Computed values

HSEsol predicts that the (110) surface of NbPd2 (space group I4/mmm) (11.8 Å film) has a work function of 4.82 eV.

PBEsol gives P replacing N (PN) (site 2 of 6) in monoclinic Hf6ZrCN6 (space group Cm) (substituted fraction x = 1/18) an electronic DOS in a window of about ±0.4 eV centered on the Fermi energy of 0.281 states/eV per atom.

r²SCAN+rVV10 gives a (110) slab of cubic FeRhPdZn (space group F-43m) (thickness t = 8.4 Å) a surface energy σ of 2.09 J/m^2.

r²SCAN+SOC predicts that tetragonal SrAuCuSi2 (space group I-4m2) has an electronic DOS in a window of about ±0.2 eV centered on the Fermi energy of 0.300 states/eV per atom.

HSE06 predicts that the (110) surface of Nb4Ir5Zn (space group P4/mmm) (8.1 Å film) has a calculated band-gap energy of 0.00 eV.

BEEF-vdW gives a (100) slab of tetragonal BaCoAuP (space group P4/nmm) (thickness t = 5.7 Å) a work function of 3.62 eV.

HSE06 predicts that a (11-20) slab of rhombohedral Ga2AlBAs4 (space group R3m) (thickness t = 7.7 Å) has a surface energy σ of 0.55 J/m^2.

r2SCAN gives Ti8Co5Ir3 (space group I4/mmm) an electronic DOS in a window of about ±0.4 eV centered on the Fermi energy of 0.610 states/eV per atom, a near-E_F spin polarization of 59.47 % and a largest on-site spin moment of 1.572 μB.

MACE-MPA-0 (machine-learned potential) predicts that monoclinic Ca2Ni2Ga3 (space group C2/m) has a lowest zone-center optical phonon frequency (negative if imaginary) of 87.67 1/cm.

HISS predicts that hexagonal CaLa2Ag6 (space group P6/mmm) has an electronic DOS in a window of about ±0.4 eV centered on the Fermi energy of 0.551 states/eV per atom.

HSE06 gives As replacing N (AsN) (site 4 of 6) in trigonal NbW6CN6 (space group P3m1) (with 4.17% arsenic) (remark: doubtful: the cells may differ in a second way, such as a distortion that only some of them made, so their differences needn't come from the stated change) an electronic DOS in a window of about ±0.4 eV centered on the Fermi energy of 0.296 states/eV per atom.

r2SCAN predicts that a (001) slab of tetragonal ZrAu (space group P4/nmm) (thickness t = 12.6 Å) has a surface energy σ of 2.23 J/m^2.

optB88-vdW predicts that a neutral Ti monovacancy (VTi) in tetragonal TiPt2Al (space group P4/mmm) (32 atoms per supercell) has an electronic DOS in a window of about ±0.4 eV centered on the Fermi energy of 0.696 states/eV per atom.

PBEsol predicts that Hf6CrPb2 (space group P-62m) has an electronic DOS in a window of about ±0.4 eV centered on the Fermi energy of 0.841 states/eV per atom.

r2SCAN gives P replacing N (PN) in rhombohedral Ti5C4N (space group R-3m) (substituted fraction x = 1/4) an electronic DOS in a window of about ±0.4 eV centered on the Fermi energy of 0.212 states/eV per atom.

r2SCAN gives As replacing Se (AsSe) (site 1 of 2) in monoclinic Tl2Hg3Se4 (space group C2/c) (substituted fraction x = 1/16) a cell length a of 12.24 Å, a lattice constant b of 6.976 Å, a lattice constant c of 13.59 Å, an average of the 2 shortest interatomic distances from the doping site of 2.544 Å and a volume change per atom of -0.792 %.

r2SCAN predicts that Se substituting for P (next to 4 In) in In2AlN2P (space group Pm) (1 in 4) has a cell length a of 6.312 Å, a lattice constant b of 3.558 Å, a lattice constant c of 8.946 Å, an average of the 4 shortest interatomic distances from the doping site of 2.562 Å and a volume change per atom of 1.451 %.

PBEsol gives Pb4CdS5 (space group Immm) an average volume per atom of 24.5 Å³ per atom.

HSE06 gives La8P3NTe4 (space group R-3m) an electronic DOS in a window of about ±0.4 eV centered on the Fermi energy of 0.323 states/eV per atom.

TASK predicts that MgLa2GeO6 (space group R-3) has a calculated width of the largest electronic gap close to E_F of 5.675 eV and a calculated energy separation between the highest filled and lowest empty states of 5.675 eV.

r2SCAN predicts that vanadium replacing Mn in tetragonal ZrMnGe2 (space group P4/nmm) (substituted fraction x = 1/8) (remark: doubtful) has a cell length a of 3.796 Å, a lattice constant c of 9.602 Å and an average of the 8 shortest interatomic distances from the doping site of 2.612 Å.

LDA gives a two-dimensional crystal of Mo4TeSe2S5 (remark: doubtful: it includes the strain energy of another functional's geometry) an alloy formation energy referenced to the corresponding Mo2SeS3 and Mo2Te3Se sheets of -2.207 meV atom⁻¹.

HSE06 gives a neutral N vacancy (site 1 of 3) in Hf5TiN5 (space group C2/m) (33-atom cell, from the pure elements) (remark: doubtful: it includes the strain energy of another functional's geometry) a formation enthalpy of 3.27 eV.

r²SCAN+SOC predicts that tetragonal Zr3In (space group I4/mmm) has an electronic DOS in a window of about ±0.4 eV centered on the Fermi energy of 0.883 states/eV per atom.

GW (G0W0@r²SCAN) gives a neutral O monovacancy (VO) in tetragonal CaC4O4 (space group I4_1/amd) (36 atoms per supercell) a calculated width of the largest electronic gap close to E_F of 4.257 eV and a calculated energy separation between the highest filled and lowest empty states of 4.257 eV.

r²SCAN+rVV10 gives the (110) surface of BaCuMnSe3 (space group Cmcm) (11.4 Å film) a calculated band-gap energy of 0.00 eV.

PET-OMat-S (machine-learned potential) predicts that In4GaTe3Se2 (space group R-3m) has a lowest zone-center optical phonon frequency (negative if imaginary) of 29.01 1/cm.

PBEsol gives tetragonal Hg2ZnSTe2 (space group I-4m2) an average volume per atom of 29.1 Å³ per atom.

PBEsol gives a (11-20) slab of trigonal PtCoGe (space group P3m1) (thickness t = 8.1 Å) a work function of 4.96 eV.

HSE12 predicts that the (001) surface of gamma-CsPbI3 (space group Pnma) (8.8 Å film) has a calculated direct gap E_g,dir of 3.765 eV.

HSE06 predicts that orthorhombic ordered Mg0.5Zn0.5Te (space group Pmn2_1) has a calculated band-gap energy of 2.60 eV.

r2SCAN gives monoclinic Sc3IrRhCu (space group C2/m) a crystallographic density D_x of 8.134 g cm⁻³, an avg. NN distance r_NN of 2.784 Å, a cell length a of 9.190 Å, a lattice constant b of 6.355 Å, a lattice constant c of 7.275 Å and a cell angle beta (conventional cell) of 108.4 degrees.